Simulation summary

Crystal, Space group, System, Theory, Remark, Result
Sc4ZrAg, "P4/mmm, No. 123", "+2.4% biaxial strain parallel to (001), zero out-of-plane strain", MACE-MPA-0 (machine-learned potential), -, E(ε) − E(0) 9.993 meV per atom; average in-plane stress (tensile positive) 2.845 GPa
Y2FeAu, "P4/mmm, No. 123", ε_biax = +0.75% in the (001) plane, SevenNet-0 (machine-learned potential), -, E(ε) − E(0) 0.427 meV per atom; average in-plane stress (tensile positive) 0.393 GPa
Rh7Sn3, "C2/m, No. 12", uniaxially strained by +3% along [010], MACE-MPA-0 (machine-learned potential), -, E(ε) − E(0) 5.542 meV per atom; uniaxial tensile stress (negative in compression) 3.620 GPa
Ti3Co2NiSi3, "Cm, No. 8", ε_biax = +1.5% in the (001) plane, SevenNet-0 (machine-learned potential), -, E(ε) − E(0) 3.187 meV per atom; average in-plane stress (tensile positive) 2.312 GPa
Ca3MgMo4O16, "C2, No. 5", strained +1.5% in shear between [001] and [010], PET-MAD-S 1.6 (machine-learned potential), -, E(ε) − E(0) -0.417 meV per atom; σ_shear -0.500 GPa
4H-germanium, -, uniaxially strained by +3% along [0001], LAK, -, E(ε) − E(0) 9.471 meV per atom; uniaxial tensile stress (negative in compression) 4.071 GPa
Ta5Rh, "Cmmm, No. 65", "+3% uniaxial deformation along [100], cell otherwise fixed", GGA-PBEsol, -, E(ε) − E(0) 13.40 meV per atom; uniaxial tensile stress (negative in compression) 8.459 GPa
2H-LiTaS2, P63/mmc, "-1.5% uniaxial strain along [1-100], other dimensions held", PET-OMAD-S (machine-learned potential), -, E(ε) − E(0) 2.139 meV per atom; uniaxial tensile stress (negative in compression) -2.982 GPa
W6Ni7, "R-3m, No. 166", ε_biax = +1.5% in the (0001) plane, MEAM (force field), -, E(ε) − E(0) 143.1 meV per atom; average in-plane stress (tensile positive) 12.81 GPa
CeY3Rh4P4, "C2, No. 5", ε_biax = +1% in the (001) plane, r²SCAN, -, E(ε) − E(0) 2.360 meV per atom; average in-plane stress (tensile positive) 2.066 GPa
SrCuMnGe2, "I-4m2, No. 119", "+3% uniaxial deformation along [001], cell otherwise fixed", HSEsol, doubtful, E(ε) − E(0) 6.335 meV per atom; uniaxial tensile stress (negative in compression) 3.341 GPa
Na3TaF8 (sodium octafluorotantalate), "C2/c, No. 15", "+2% biaxial strain parallel to (100), zero out-of-plane strain", r²SCAN, doubtful, E(ε) − E(0) 2.195 meV per atom